## I2 Li4 Pb1 Se2 in #123
DFT-PBE results
lowest optical phonon at the zone centre (negative if imaginary): 14.16 cm⁻¹

## Al2 Cu1 Ti3 in #10
EAM (force field) results
shear modulus (Hill average): 32.71 GPa
Young's modulus (Hill average): 88.44 GPa
Poisson's ratio (Hill average): 0.352
longitudinal speed of sound in a polycrystal: 5.711 km/s
transverse speed of sound in a polycrystal: 2.730 km/s
elastic Debye temperature: 359.3 K

## Sn2ZnO3 in C2/m, +3% biaxial strain in the (001) plane
DFT-r2SCAN results
longest distance from Sn to its first shell of neighbours: 2.227 Å
strain normal to the (001) plane: -0.268 %

## As1 Nb1 P1 Ta1 in #156
DFT-PBE results
density of states within about 0.2 eV of the Fermi level: 0.193 states/eV per atom

## YSc2N3 in Immm
PET-OMAD-S (machine-learned potential) results
lowest optical phonon at the zone centre (negative if imaginary): 187.7 cm⁻¹

## O6 Sn1 Sr2 Zr1 in #87, +0.75% biaxial strain in the (001) plane
DFT-r2SCAN results
lattice constant a: 5.785 Å
lattice constant c: 8.240 Å
density: 5.794 g/cm³
mean distance to the nearest neighbour: 2.177 Å
shortest distance from Zr to its first shell of neighbours: 2.072 Å
longest distance from Zr to its first shell of neighbours: 2.097 Å

## Ag1 La1 O6 Ti2 in #123, +1.2% biaxial strain in the (001) plane
MACE-MPA-0+D3(BJ) (machine-learned potential) results
volume: 12.0 Å³/atom

## Al1 O6 Sc1 Y2 in #123, on the lattice of La2ScAlO6
DFT-PBEsol results
mean electron mass: 0.51 m_e